Calculated properties

## reduced-density amorphous InGaZnO4 (ρ = 5.53 g cm⁻³), In atom (neighbours O at 2.10, 2.13, 2.19, 2.22, 2.26 and 2.27 Å; nearest metal Zn at 3.06 Å; 4.82 Å from the defect) at an O vacancy (charge +1; the missing O was bonded to 3 In and 1 Ga; nearest metals Ga at 1.8 Å, In at 2.3 Å, In at 2.5 Å, In at 2.7 Å and Ga at 3.3 Å)
r²SCAN results
remark: a learned potential made the glass; this form is never the stable one in HSE06
s-like net spin within the atom's PAW radius: 0.003 electrons
p contribution to the atom's net spin in its projector augmented-wave (PAW) sphere: 0.003 electrons
d contribution to the atomic spin moment inside the PAW sphere: 0.001 electrons

## SiO2(101) (α-cristobalite, single SiOH: 4.9 nm⁻²), N atom (in C6H18N3Si; bonded to 2 C and Si; one of 2 alike) of the adsorbed product of the step O-H* + SiH(NMe2)3 → O-Si(NMe2)3* + H2, surface concentration Γ = 0.61 nm⁻²
PBEsol ΔSCF on r²SCAN+rVV10 geometries results
remark: its lab check passed, but had no case like this; the product may have lower forms
N 1s binding energy (referenced to the vacuum level of the adsorbate-free surface, calibrated to one measured line): 404.12 eV

## NH3 adsorbed on Ru(0001) precovered with 1.3 dmpd per nm², 1.59 nm² cell, dmpd: 2,4-dimethylpentadienyl
rev-vdW-DF2 results
net atoms-in-molecules (AIM) charge of the adsorbate: 0.10 e
ΔΦ_ads: -0.33 eV
highest-frequency harmonic mode of the adsorbate: 3428 1/cm